First-principles data

[HSE06 on r2SCAN geometries] low-density non-crystalline InGaZnO₄ (mass density 4.75 g/cm³), O atom (bonded to 2 In and 2 Zn; 3.31 Å from the defect) at interstitial H (charge +1; as a hydroxyl; nearest metals Zn at 2.4 Å, In at 2.5 Å, Zn at 2.8 Å, Zn at 2.9 Å and Ga at 3.2 Å) (remark: such values missed their lab check; a learned potential made the glass; includes a lasting rearrangement of the glass): electric quadrupole coupling constant C_Q of the O-17 nucleus = -2.92 MHz